Formula  Space group  Case  Functional  V/N [Å^3/atom]
WTiO4  No. 65  -  PBE  11
ordered Sn0.4Si0.6  No. 8  under biaxial strain of +2% in the (001) plane  PBEsol  26